Calculated properties

Task: estimate the binary-encounter-Bethe (BEB) theory on Hartree-Fock orbitals with an ωB97M-V threshold result for gaseous SiFBr2 (name: dibromofluorosilyl radical) (remark: not checked against measurements).
Answer: total electron-impact ionization cross section at 10 eV 0.103 Å², total electron-impact ionization cross section at 12 eV 0.358 Å², total electron-impact ionization cross section at 15 eV 1.83 Å², total electron-impact ionization cross section at 20 eV 4.44 Å², total electron-impact ionization cross section at 30 eV 7.90 Å² and total electron-impact ionization cross section at 50 eV 10.5 Å²

Task: estimate the binary-encounter-Bethe (BEB) theory on Hartree-Fock orbitals with an ωB97M-V threshold result for gaseous Si(nPr)(OMe)3 (name: trimethoxy(propyl)silane) (remark: not checked against measurements).
Answer: total electron-impact ionization cross section at 10 eV 0.00681 Å², total electron-impact ionization cross section at 12 eV 0.236 Å², total electron-impact ionization cross section at 15 eV 1.73 Å², total electron-impact ionization cross section at 20 eV 6.16 Å², total electron-impact ionization cross section at 30 eV 13.8 Å² and total electron-impact ionization cross section at 50 eV 20.7 Å²

Task: estimate the binary-encounter-Bethe (BEB) theory on Hartree-Fock orbitals with an ωB97M-V threshold result for gaseous RuH4 (name: ruthenium tetrahydride) (remark: not checked against measurements; Hartree-Fock's electronic state may differ from DFT's).
Answer: total electron-impact ionization cross section at 10 eV 0.276 Å², total electron-impact ionization cross section at 12 eV 0.770 Å², total electron-impact ionization cross section at 15 eV 2.14 Å², total electron-impact ionization cross section at 20 eV 4.24 Å², total electron-impact ionization cross section at 30 eV 6.70 Å² and total electron-impact ionization cross section at 50 eV 8.34 Å²

Q: What does binary-encounter-Bethe (BEB) theory on Hartree-Fock orbitals with an ωB97M-V threshold give for gaseous SnMeI (name: iodo(methyl)tin) (remark: not checked against measurements)?
A: The total electron-impact ionization cross section at 10 eV is 0.457 Å², the total electron-impact ionization cross section at 12 eV is 2.00 Å², the total electron-impact ionization cross section at 15 eV is 4.21 Å², the total electron-impact ionization cross section at 20 eV is 7.47 Å², the total electron-impact ionization cross section at 30 eV is 11.0 Å² and the total electron-impact ionization cross section at 50 eV is 13.0 Å².

Q: What does binary-encounter-Bethe (BEB) theory on Hartree-Fock orbitals with an ωB97M-V threshold give for gaseous SiF4(PMe3) (name: tetrafluoro(trimethylphosphine)silicon) (remark: not checked against measurements)?
A: The total electron-impact ionization cross section at 10 eV is 0.00501 Å², the total electron-impact ionization cross section at 12 eV is 0.258 Å², the total electron-impact ionization cross section at 15 eV is 0.769 Å², the total electron-impact ionization cross section at 20 eV is 3.18 Å², the total electron-impact ionization cross section at 30 eV is 8.63 Å² and the total electron-impact ionization cross section at 50 eV is 14.1 Å².

Q: What does binary-encounter-Bethe (BEB) theory on Hartree-Fock orbitals with an ωB97M-V threshold give for gaseous HfClBr (name: bromochlorohafnium) (remark: not checked against measurements; Hartree-Fock's electronic state may differ from DFT's; spin-contaminated)?
A: The total electron-impact ionization cross section at 10 eV is 0.461 Å², the total electron-impact ionization cross section at 12 eV is 1.03 Å², the total electron-impact ionization cross section at 15 eV is 3.02 Å², the total electron-impact ionization cross section at 20 eV is 6.13 Å², the total electron-impact ionization cross section at 30 eV is 9.53 Å² and the total electron-impact ionization cross section at 50 eV is 11.7 Å².

Task: estimate the binary-encounter-Bethe (BEB) theory on Hartree-Fock orbitals with an ωB97M-V threshold result for gaseous GeCpMe3 (name: (cyclopentadienyl)trimethylgermane) (remark: not checked against measurements).
Answer: total electron-impact ionization cross section at 10 eV 0.526 Å², total electron-impact ionization cross section at 12 eV 1.46 Å², total electron-impact ionization cross section at 15 eV 3.47 Å², total electron-impact ionization cross section at 20 eV 8.58 Å², total electron-impact ionization cross section at 30 eV 16.0 Å² and total electron-impact ionization cross section at 50 eV 22.0 Å²

Q: What does binary-encounter-Bethe (BEB) theory on Hartree-Fock orbitals with an ωB97M-V threshold give for gaseous NbF2 (name: niobium difluoride) (remark: not checked against measurements; Hartree-Fock's electronic state may differ from DFT's)?
A: The total electron-impact ionization cross section at 10 eV is 0.256 Å², the total electron-impact ionization cross section at 12 eV is 0.623 Å², the total electron-impact ionization cross section at 15 eV is 1.18 Å², the total electron-impact ionization cross section at 20 eV is 2.21 Å², the total electron-impact ionization cross section at 30 eV is 4.00 Å² and the total electron-impact ionization cross section at 50 eV is 5.57 Å².

Q: What does binary-encounter-Bethe (BEB) theory on Hartree-Fock orbitals with an ωB97M-V threshold give for gaseous MoO2(NEt2) (name: (diethylamido)dioxomolybdenum) (remark: not checked against measurements; Hartree-Fock's electronic state may differ from DFT's)?
A: The total electron-impact ionization cross section at 10 eV is 0.161 Å², the total electron-impact ionization cross section at 12 eV is 0.433 Å², the total electron-impact ionization cross section at 15 eV is 1.48 Å², the total electron-impact ionization cross section at 20 eV is 5.11 Å², the total electron-impact ionization cross section at 30 eV is 11.0 Å² and the total electron-impact ionization cross section at 50 eV is 16.5 Å².

Task: estimate the binary-encounter-Bethe (BEB) theory on Hartree-Fock orbitals with an ωB97M-V threshold result for gaseous ZnMe(OiPr) (name: isopropoxo(methyl)zinc) (remark: not checked against measurements).
Answer: total electron-impact ionization cross section at 10 eV 0.104 Å², total electron-impact ionization cross section at 12 eV 0.501 Å², total electron-impact ionization cross section at 15 eV 1.63 Å², total electron-impact ionization cross section at 20 eV 4.77 Å², total electron-impact ionization cross section at 30 eV 9.53 Å² and total electron-impact ionization cross section at 50 eV 13.8 Å²

Q: What does binary-encounter-Bethe (BEB) theory on Hartree-Fock orbitals with an ωB97M-V threshold give for gaseous GeH3(NEt2) (name: (diethylamino)germane) (remark: not checked against measurements)?
A: The total electron-impact ionization cross section at 10 eV is 0.371 Å², the total electron-impact ionization cross section at 12 eV is 0.732 Å², the total electron-impact ionization cross section at 15 eV is 2.23 Å², the total electron-impact ionization cross section at 20 eV is 6.05 Å², the total electron-impact ionization cross section at 30 eV is 11.8 Å² and the total electron-impact ionization cross section at 50 eV is 16.4 Å².

Task: estimate the binary-encounter-Bethe (BEB) theory on Hartree-Fock orbitals with an ωB97M-V threshold result for gaseous SiOI (name: iodooxosilicon) (remark: not checked against measurements).
Answer: total electron-impact ionization cross section at 10 eV 0.0507 Å², total electron-impact ionization cross section at 12 eV 0.450 Å², total electron-impact ionization cross section at 15 eV 1.78 Å², total electron-impact ionization cross section at 20 eV 4.01 Å², total electron-impact ionization cross section at 30 eV 6.75 Å² and total electron-impact ionization cross section at 50 eV 8.68 Å²